Simulation summary

crystal	space group	method	E<sub>f</sub> [eV per atom]
AlGe<sub>2</sub>As	Pmn2<sub>1</sub>, no. 31	r2SCANh	-0.3
MnFe2TiO6	R3	r2SCANh	-2.3
Li<sub>3</sub>GaGe<sub>2</sub> (lithium gallium germanide)	Cmcm, no. 63	r2SCAN+rVV10	-0.3
Ag<sub>2</sub>HgSnS<sub>4</sub> (silver mercury tin sulfide)	I-42m, no. 121	r²SCAN	-0.3
BaZnCO<sub>3</sub>F<sub>2</sub>	P6<sub>3</sub>/m, no. 176	HSE06	-2.5
PaUTi	P-3m1	r²SCAN	0.0
La6In2B	Fm-3m	r²SCAN	-0.4
LaSiP3	Pna21	r²SCAN	-0.9